DFT results

| Formula | Space group | System | Method | Remark | Directionally averaged tensile surface stress [N/m] |
|---|---|---|---|---|---|
| B2 thorium monotelluride (111) surface | - | terminated by a half-occupied layer of Te, with Th beneath | r²SCAN+rVV10 | - | 1.4 |
| PuWC2 | Pnma | (001) surface, ending in C over W | r2SCAN | - | -1.9 |
| praseodymium oxyselenide (0001) surface | P-3m1 | O-terminated, with Pr beneath | r2SCAN | 4f levels left out | 3.6 |
| C24H22Na2O12P4 (001) surface | P-1 | Na-terminated, with O beneath | r²SCAN+rVV10 | - | -0.2 |
| tetragonal strontium molybdate (001) surface | - | terminated by 2 O, with SrMo beneath | r2SCAN | - | 0.8 |
| KPrS2 | R-3m | (0001) surface, ending in half a plane of K over S | r²SCAN+rVV10 | - | -0.3 |
| Ba2 Cu3 S6 V1 (100) surface | C2/c | Ba-terminated, with 3 S beneath | r2SCAN | - | -0.1 |
| Cu2 Hg1 Se4 Si1 (101) surface | I-42m | terminated by a half-occupied layer of Hg, with Se beneath | r2SCAN | - | -0.3 |
| gupeiite (triiron silicide) | - | (111)-oriented surface, terminated by a half-occupied layer of Fe, with Fe and Si beneath | r2SCAN | - | 0.8 |
| TmWO4Cl | P-1 | (111) surface, ending in Tm over O | r2SCAN | 4f levels left out | -0.1 |
| Ba1 Ga2 H2 (01-11) surface | P-3m1 | H-terminated, with Ga beneath | r2SCAN | - | 0.3 |
| RbSbBrF3 | P-1 | (010) surface, ending in F over Sb | r2SCAN | - | 0.4 |
| S5 Sc5 Se1 (001) surface | C2/m | terminated by a half-occupied layer of S, with Sc, S and Sc beneath | r2SCAN | - | 0.3 |
| antifluorite sodium telluride (110) surface | - | Na2Te-terminated, with Na2Te beneath | r²SCAN+rVV10 | - | 0.0 |
| Nb1 Sc2 (001) surface | C2/m | Sc-terminated, with ScNb beneath | r2SCAN | - | 1.9 |
| Al2 Ba1 Zn2 (101) surface | I4/mmm | terminated by a half-occupied layer of Ba, with Al beneath | r2SCAN | - | 0.9 |
| Bi2 Ca1 Mn2 (10-1) surface | P2_1/m | Bi-terminated, with Mn beneath | r2SCAN | - | 0.6 |
| Sr3SnS4 | I4/mmm | (100) surface, ending in Sr3SnS4 over Sr3SnS4 | r²SCAN+rVV10 | - | 0.7 |
| aluminum (100) surface | Im-3m | terminated by a half-occupied layer of Al, with Al beneath | r2SCAN | - | 1.7 |
| As1 Ce1 Rh1 (101) surface | Pnma | As-terminated, with Rh beneath | r2SCAN | - | 0.7 |
| Ir1 O9 P3 (010) surface | P-1 | terminated by a half-occupied layer of O, with a half-occupied layer of Ir, a half-occupied layer of O and O beneath | r2SCAN | - | 0.0 |
| YPdSn | Pnma | (001) surface, ending in Y over PdSn | r2SCAN | - | 1.2 |
| N2 Ti1 Zr1 (100) surface | P4/mmm | terminated by a half-occupied layer of ZrN, with TiN beneath | r2SCAN | - | 1.8 |
| B3 Co1 V1 (010) surface | Cmcm | Co-terminated, with B beneath | r2SCAN | - | 3.8 |
| Tl2Sn2S3 | C2/c | (100) surface, ending in half a plane of S over TlSn | r²SCAN+rVV10 | - | -0.1 |
| Al1 Fe1 S7 Sm3 (10-10) surface | P6_3 | terminated by a half-occupied layer of Fe, with 2 S beneath | r2SCAN | 4f levels left out | -0.4 |
| Hf1 Mn1 Sb2 (10-10) surface | P-3m1 | Sb-terminated, with HfMn beneath | r2SCAN | - | 0.8 |
| Bi2 In2 Te5 (10-10) surface | P-3m1 | terminated by Te (out of BiTe2), with BiTe (out of BiTe2) and In2Te beneath | r²SCAN+rVV10 | - | 0.4 |
| Sb3 Zr5 (100) surface | Pnma | Zr-terminated, with Zr, 2 Sb, 2 Zr, Sb and 2 Zr beneath | r2SCAN | - | 0.2 |
| silver antimony telluride (10-11) surface | R-3m | terminated by a half-occupied layer of Sb, with Te beneath | r²SCAN+rVV10 | - | 0.4 |
| Ga3 Mg2 Pd4 (010) surface | C2/m | Ga3 Mg2 Pd4-terminated, with Ga3 Mg2 Pd4 beneath | r2SCAN | - | 2.5 |
| Mg2 Ni3 Si1 (01-12) surface | R-3m | terminated by a half-occupied layer of NiSi, with Mg beneath | r2SCAN | - | 1.5 |